Calculated properties

## cristobalite-like germanium diselenide (space group I-42d, no. 122), P_Se
DD-RSH-CAM results
nearest-neighbour P–Ge distance, charge state +1: 2.28 angstrom
off-center displacement of P (charge state +1): 0.90 angstrom
nearest-neighbour P–Ge distance, charge state 0: 2.33 angstrom
off-center displacement of P (charge state 0): 0.19 angstrom
nearest-neighbour P–Ge distance, charge state -1: 2.24 angstrom
off-center displacement of P (charge state -1): 0.10 angstrom